First-principles data

intermetallic Y2RuPd [Fm-3m]; r²SCAN; interband part of Im ε(ω) at a photon energy of 0.5 eV 69; interband part of Im ε(ω) at a photon energy of 0.75 eV 47; interband part of Im ε(ω) at a photon energy of 1 eV 38; interband part of Im ε(ω) at a photon energy of 1.25 eV 31; interband part of Im ε(ω) at a photon energy of 1.5 eV 21; interband part of Im ε(ω) at a photon energy of 2 eV 12
cesium rubidium silver chloride CsRbAgCl4 [Cmcm]; r²SCAN+rVV10; ε′(633 nm) 0.38; imaginary relative permittivity (2nk) at 633 nm 1.1
HgZnI2 [Cmme]; r²SCAN + spin-orbit coupling; VB spin splitting 0.00 meV; VB spin-splitting coefficient α 0.00 eV Å; spin splitting of the conduction band 0.00 meV; linear spin-splitting coefficient of the conduction band 0.00 eV Å
C14H12F12I2N2 [P-1]; r²SCAN+rVV10; bulk modulus 13 GPa
intermetallic Ni6GaAl [P4/mmm]; r²SCAN; mean net atomic charge of Ni from Bader analysis -0.42 e; mean net atomic charge of Ga from Bader analysis 0.46 e; mean net atomic charge of Al from Bader analysis 2.06 e
intermetallic CsGa7 [R-3m]; r²SCAN; avg. Bader vol. (Cs) 35.3 Å3; avg. Bader vol. (Ga) 21.3 Å3
CaV4O9 [P4/n]; r²SCAN+U; electron effective mass mn* (density of states) 14 mₑ; conduction-band effective DOS at 300 K 1.4e+21 per cm³; splitting between the lowest CB and the next like-spin CB 0.00 eV; mh 17 mₑ; effective hole mass for density of states calculations 20 mₑ; Nv at 300 K 2.3e+21 per cm³
rubidium strontium iridium hydride RbSrIrH6 [F-43m]; r²SCAN; electric field gradient Vzz at Rb 0.00 ×10²¹ V/m²; electric field gradient Vzz at Sr 0.00 ×10²¹ V/m²; electric field gradient Vzz at Ir 0.00 ×10²¹ V/m²; electric field gradient Vzz at H 1.17 ×10²¹ V/m²; H-site field-gradient asymmetry parameter 0.03; H quadrupolar coupling constant CQ (absolute value) 0.081 MHz
tin selenide Sn2Se3 [Pnma]; r²SCAN+rVV10; bulk modulus 28 GPa
PtCrSnO6 [P42nm]; r²SCAN; conduction-band effective mass 4.60 mₑ
PdSeO3 [Pnma]; r²SCAN + spin-orbit coupling; VB spin splitting 0.00 meV; VB spin-splitting coefficient α 0.00 eV Å; spin splitting of the conduction band 0.00 meV; linear spin-splitting coefficient of the conduction band 0.00 eV Å
yttrium chromium sulfide Y3CrS6 [Pnnm]; r²SCAN; b-axis hole effective mass 0.43 mₑ; hole effective mass along c 0.84 mₑ; hole effective mass along the a axis 3.0 mₑ
tantalum sulfide Ta6S [P-1]; r²SCAN; reflectivity (450 nm) 54 %; reflectivity (550 nm) 56 %; reflectivity (633 nm) 57 %; reflectivity (650 nm) 57 %
intermetallic La2RuCu2 [C2/m]; r²SCAN; bare Drude plasma energy 2.55 eV; lowest principal unscreened plasma frequency 2.27 eV; lowest-energy plasmon 11.04 eV; Q_LSP (−ε′/ε″) at 633 nm 0.00; absorptance averaged over the solar spectrum in the opaque limit 42 %; daylight transmittance of a 10 nm film 21 %
intermetallic BaAg5Sn2 [Immm]; r²SCAN; electric field gradient Vzz at Ba -4.65 ×10²¹ V/m²; Ba-site field-gradient asymmetry parameter 0.62; Ba quadrupolar coupling constant CQ (absolute value) 26.5 MHz; highest NQR transition frequency for Ba 14.1 MHz; electric field gradient Vzz at Sn -9.32 ×10²¹ V/m²; Sn-site field-gradient asymmetry parameter 0.03
intermetallic RuIr6Ga [P4/mmm]; r²SCAN; interband part of Im ε(ω) at a photon energy of 3 eV 17; interband part of Im ε(ω) at a photon energy of 5 eV 8.9
intermetallic Dy2Al [Pnma]; r²SCAN; avg. Bader vol. (Dy) 21.8 Å3; avg. Bader vol. (Al) 34.7 Å3
strontium nickel silicide Sr3Ni2Si3 [Cmcm]; r²SCAN; interband part of Im ε(ω) at a photon energy of 0.5 eV 49; interband part of Im ε(ω) at a photon energy of 0.75 eV 30; interband part of Im ε(ω) at a photon energy of 1 eV 20; interband part of Im ε(ω) at a photon energy of 1.25 eV 16; interband part of Im ε(ω) at a photon energy of 1.5 eV 11; interband part of Im ε(ω) at a photon energy of 2 eV 9.9
AgGe2TeSe2 [Cmc21]; r²SCAN+rVV10; Ag 4d projected DOS at the Fermi level (states/eV per Ag atom) 0.11; Ge 4s projected DOS at the Fermi level (states/eV per Ge atom) 0.18; Ge 4p projected DOS at the Fermi level (states/eV per Ge atom) 0.24; Te 5s projected DOS at the Fermi level (states/eV per Te atom) 0.009; Te 5p projected DOS at the Fermi level (states/eV per Te atom) 0.59; Se 4p projected DOS at the Fermi level (states/eV per Se atom) 0.36
intermetallic CaMg4Rh [Pmma]; r²SCAN; ε′(633 nm) -8.8; imaginary relative permittivity (2nk) at 633 nm 8.7
lanthanum zirconium rhodium germanide La2ZrRh4Ge3 [P-4m2]; r²SCAN; La 5d electron count per atom (filled states) 2.1; barycentre of the filled part of the La 5d band referenced to the Fermi energy -2.51 eV; La 4f electron count per atom (filled states) 0.2; barycentre of the filled part of the La 4f band referenced to the Fermi energy -1.95 eV; Zr 4d electron count per atom (filled states) 2.9; barycentre of the filled part of the Zr 4d band referenced to the Fermi energy -2.55 eV
intermetallic CuZn13 [C2/m]; r²SCAN; product of resistivity and electron mean free path along the least favourable axis 14.3 ×10⁻¹⁶ Ω m²
magnesium zirconium palladium antimonide MgZrPd2Sb2 [I-42d]; r²SCAN; Sb 5p electron count per atom (filled states) 3.9; occupied Sb 5p band centre relative to the VBM -3.61 eV
intermetallic MgAu3In [P21/m]; r²SCAN; mean net atomic charge of Mg from Bader analysis 1.63 e; mean net atomic charge of Au from Bader analysis -0.78 e; mean net atomic charge of In from Bader analysis 0.71 e